{"compound": "AuCuAl2", "space_group": "P21/m, no. 11", "system": "(001) slab, 6.3 Å thick", "method": "GGA-PBEsol", "average nearest-neighbor distance [angstrom]": 2.467, "separation of the film's two opposite outermost atomic planes [angstrom]": 5.448, "minimum distance between any two atoms [angstrom]": 2.417}
{"compound": "SnGeRhVTe6", "system": "2D sheet", "method": "GGA-PBE", "average nearest-neighbor distance [angstrom]": 2.679, "height difference Δz between the highest and lowest atoms [angstrom]": 3.422, "cell parameter a [angstrom]": 6.971, "mean interatomic distance between germanium and its 4 nearest neighbouring atoms [angstrom]": 2.637, "mean interatomic distance between tin and its 4 nearest neighbouring atoms [angstrom]": 2.774}
{"compound": "RuNi3", "space_group": "Pmmn, no. 59", "system": "(100) slab, 8.2 Å thick", "method": "GGA-PBEsol", "average nearest-neighbor distance [angstrom]": 2.458, "separation of the film's two opposite outermost atomic planes [angstrom]": 6.099, "minimum distance between any two atoms [angstrom]": 2.436}
{"compound": "CdTaVO6", "space_group": "Cm, no. 8", "method": "CHGNet 0.3.0 (machine-learned potential)", "volume [A^3/atom]": 13.0}
{"compound": "quartz (SiO2)", "space_group": "P3221, no. 154", "system": "(0001) slab, 5.5 Å thick", "method": "HSE06@PBE", "computed band gap Eg [eV]": 5.50, "lab value": "bulk SiO2 (α-quartz, P3121): band gap 8.9 eV"}
{"compound": "Pb2ZrGeO6", "space_group": "I4mm, no. 107", "system": "substitutional N impurity at the O site (site 3 of 3), doped with 8.33% nitrogen", "method": "mBJ", "net spin magnetic moment per cell [μB]": 1, "highest spin moment of any atom [μB]": 0.730}
{"compound": "BiSbSeTe2", "space_group": "C2/m, no. 12", "system": "2D sheet, 1L", "method": "r2SCAN+D4", "remark": "doubtful: it includes the strain energy of another functional's geometry", "formation energy [eV atom⁻¹]": -0.22}
{"compound": "AuGaTe2", "space_group": "R3m, no. 160", "method": "MACE-MPA-0 (machine-learned potential)", "remark": "without LO-TO splitting", "maximum zone-center phonon frequency (no LO-TO splitting) [cm-1]": 197}
{"compound": "AuCuFe2Bi2", "space_group": "P-4m2, no. 115", "system": "(001) slab, 22.7 Å thick", "method": "GGA-PBEsol", "density of states within about 0.2 eV of the Fermi energy [states/eV per atom]": 1.025, "spin polarization around the Fermi energy [%]": -54.48, "highest spin moment of any atom [μB]": 2.828}
{"compound": "Zr2PtNi", "space_group": "Amm2, no. 38", "method": "GGA-PBEsol", "transverse wave speed cT in a polycrystalline solid [km s⁻¹]": 2.152, "Debye characteristic temperature from elastic data [K]": 277.8}
{"compound": "2H-SnS2", "space_group": "P-3m1, no. 164", "system": "neutral S self-interstitial, 27-atom simulation cell, +1% equibiaxial strain parallel to (0001)", "method": "PBE+D3(BJ)", "largest host-atom relaxation distance [angstrom]": 0.612}
{"compound": "Na4SeS5", "space_group": "Cm, no. 8", "method": "DFT-LDA", "electron effective mass [m₀]": 0.48}
{"compound": "V6FeNi", "space_group": "Pm-3, no. 200", "method": "PET-OMat-S (machine-learned potential)", "volume [A^3/atom]": 12.6}
{"compound": "KRb3Cd4Cl12", "space_group": "Im-3m", "method": "PBE+D3", "remark": "doubtful: it includes the strain energy of another functional's geometry", "E_mix (ref. RbCdCl3 and KCdCl3, both Pm-3m) [meV atom⁻¹]": -0.044}
{"compound": "SnGeO4", "space_group": "P21/c, no. 14", "system": "(010) slab, 7.0 Å thick", "method": "GGA-PBE", "γ_surf [J m-2]": 0.89}
{"compound": "InOCl", "space_group": "Pmmn, no. 59", "system": "2D sheet, 1L", "method": "PBE+D3", "ionisation energy [eV]": 7.73}
{"compound": "V3Si4As2", "space_group": "C222, no. 21", "system": "(001) slab, 6.4 Å thick", "method": "PET-MAD-S 1.6 (machine-learned potential)", "γ_surf [J m-2]": 2.03}
{"compound": "PtS2", "space_group": "P-3m1, no. 164", "system": "neutral antisite S on the Pt sublattice, 27-atom supercell, S-rich conditions", "method": "r2SCAN+rVV10", "remark": "doubtful: it relaxed to a cell whose proportions differ from the given one's by over 8%", "defect formation energy [eV]": 1.14}
{"compound": "CsCuO", "space_group": "Cmcm, no. 63", "system": "(100) slab, 8.9 Å thick", "method": "GGA-PBEsol", "electron affinity (EA) [eV]": 1.68}
{"compound": "GeSi5", "space_group": "C2/m, no. 12", "system": "neutral Si vacancy (site 3 of 3), 36-atom host supercell", "method": "GGA-PBEsol", "average outward displacement of the defect's nearest neighbors [angstrom]": -0.252, "largest host-atom relaxation distance [angstrom]": 0.447}
{"compound": "NaBeAs", "space_group": "P63/mmc, no. 194", "system": "substitutional Fe impurity at the Be site, 1 of 8 replaced", "method": "MS2", "computed maximum gap around the Fermi energy [eV]": 0.284, "computed energy gap between occupied and unoccupied states [eV]": 0.284}
{"compound": "CdBiS2Br", "space_group": "C2/m, no. 12", "system": "(100) slab, 13.3 Å thick", "method": "GGA-PBEsol", "electron affinity (EA) [eV]": 4.21}
{"compound": "Co2GeSi", "space_group": "P21, no. 4", "method": "GGA-PBE", "cell parameter a [angstrom]": 4.535, "b lattice parameter [angstrom]": 4.537, "lattice parameter c [angstrom]": 4.550, "mass density [g/cm^3]": 7.752, "average nearest-neighbor distance [angstrom]": 2.345, "interaxial angle β in the conventional cell [deg]": 90.61}
{"compound": "Al3As2Bi", "space_group": "I-4m2, no. 119", "system": "(100) slab, 6.2 Å thick", "method": "GGA-PBE", "remark": "doubtful: it includes the strain energy of another functional's geometry", "γ_surf [J m-2]": 0.56}
{"compound": "Ru2Cu3Al5", "space_group": "C2/m", "system": "(110) surface, 4.0 Å film", "method": "GGA-PBEsol", "density of states within about 0.2 eV of the Fermi energy [states/eV per atom]": 0.567}
{"compound": "SnGeSi4", "space_group": "Cm, no. 8", "method": "DFT-LDA", "density of states within about 0.4 eV of the Fermi energy [states/eV per atom]": 0.050}
{"compound": "GeSb2Se4", "space_group": "R3m", "method": "DFT-LDA", "formation energy [eV atom⁻¹]": -0.23}
{"compound": "Cd6SeS2Te3", "space_group": "P31m, no. 157", "method": "PET-OMat-S (machine-learned potential)", "formation energy [eV atom⁻¹]": -0.52}
{"compound": "Si12C10SnGe", "space_group": "Amm2, no. 38", "method": "MACE-MPA-0 (machine-learned potential)", "Hill shear modulus [GPa]": 96.36, "Hill Young's modulus EH [GPa]": 243.3, "maximum zone-centre vibrational frequency of the computational cell [cm-1]": 805.0, "E_mix (ref. Si6C5Ge and Si6C5Sn, both Pmm2) [meV atom⁻¹]": 1.904, "Voigt-Reuss-Hill Poisson ratio ν_VRH": 0.263, "polycrystalline longitudinal sound velocity [km s⁻¹]": 8.991}
{"compound": "RuCoGaAl", "space_group": "P4mm", "system": "(110) surface, 8.4 Å film", "method": "RPBE", "remark": "doubtful: it includes the strain energy of another functional's geometry", "γ_surf [J m-2]": 1.70}
{"compound": "Sr2CaF6", "space_group": "P-3m1, no. 164", "system": "(11-20) slab, 3.9 Å thick", "method": "PET-MAD-S 1.6+D3(BJ) (machine-learned potential)", "γ_surf [J m-2]": 0.69}
{"compound": "rocksalt ZrC", "method": "TPSS", "computed band gap Eg [eV]": 0.00}